* gaseous ReF3, name: rhenium trifluoride: binary-encounter-Bethe (BEB) theory on G0W0 levels//ωB97X-D3(BJ) (remark: not checked against measurements) peak total electron-impact ionization cross section 8.87 Å², electron energy at the peak of the ionization cross section 97 eV
* gaseous SiBrI2, name: bromodiiodosilyl radical: binary-encounter-Bethe (BEB) theory on Hartree-Fock orbitals with an ωB97M-V threshold (remark: this method missed its lab check) peak total electron-impact ionization cross section 17.1 Å²
* gaseous GeMe2(NMe2), name: (dimethylamido)dimethylgermanium: binary-encounter-Bethe (BEB) theory on G0W0 levels//ωB97X-D3(BJ) (remark: this method missed its lab check) peak total electron-impact ionization cross section 19.3 Å²
* gaseous Ir(O)H, name: hydridooxoiridium: binary-encounter-Bethe (BEB) theory on G0W0 levels//ωB97X-D3(BJ) (remark: not checked against measurements) peak total electron-impact ionization cross section 8.66 Å², electron energy at the peak of the ionization cross section 76 eV
* gaseous B(SH)2, name: bis(sulfanyl)boron: binary-encounter-Bethe (BEB) theory on Hartree-Fock orbitals with an ωB97M-V threshold (remark: this method missed its lab check) peak total electron-impact ionization cross section 9.80 Å²
* gaseous Zn(NHtBu)2, name: bis(tert-butylamido)zinc: binary-encounter-Bethe (BEB) theory on Hartree-Fock orbitals with an ωB97M-V threshold (remark: this method missed its lab check) peak total electron-impact ionization cross section 28.2 Å²
* gaseous Y(NH2)(OEt)2, name: amidodiethoxoyttrium: binary-encounter-Bethe (BEB) theory on Hartree-Fock orbitals with an ωB97M-V threshold (remark: not checked against measurements) peak total electron-impact ionization cross section 20.7 Å², electron energy at the peak of the ionization cross section 80 eV
* gaseous GaMe(SiMe3), name: methyl(trimethylsilyl)gallium: binary-encounter-Bethe (BEB) theory on G0W0 levels//ωB97X-D3(BJ) (remark: this method missed its lab check) peak total electron-impact ionization cross section 20.8 Å²
* gaseous RuH2Cl, name: chlorodihydridoruthenium: binary-encounter-Bethe (BEB) theory on G0W0 levels//ωB97X-D3(BJ) (remark: not checked against measurements; a species has a lower, rearranged form) peak total electron-impact ionization cross section 11.2 Å², electron energy at the peak of the ionization cross section 68 eV
* gaseous Fe(C6H6), name: (benzene)iron: binary-encounter-Bethe (BEB) theory on G0W0 levels//ωB97X-D3(BJ) (remark: not checked against measurements; spin-contaminated) peak total electron-impact ionization cross section 20.4 Å², electron energy at the peak of the ionization cross section 78 eV
* gaseous GaMe(nBu), name: butyl(methyl)gallium: binary-encounter-Bethe (BEB) theory on G0W0 levels//ωB97X-D3(BJ) (remark: this method missed its lab check) peak total electron-impact ionization cross section 18.9 Å²
* gaseous TaCl4I, name: tetrachloroiodotantalum: binary-encounter-Bethe (BEB) theory on G0W0 levels//ωB97X-D3(BJ) (remark: not checked against measurements) peak total electron-impact ionization cross section 23.2 Å², electron energy at the peak of the ionization cross section 65 eV
* gaseous As4, name: tetraarsenic: binary-encounter-Bethe (BEB) theory on G0W0 levels//ωB97X-D3(BJ) (remark: this method missed its lab check) peak total electron-impact ionization cross section 17.9 Å²
* gaseous IrO2Br, name: bromodioxoiridium: binary-encounter-Bethe (BEB) theory on G0W0 levels//ωB97X-D3(BJ) (remark: not checked against measurements) peak total electron-impact ionization cross section 12.0 Å², electron energy at the peak of the ionization cross section 80 eV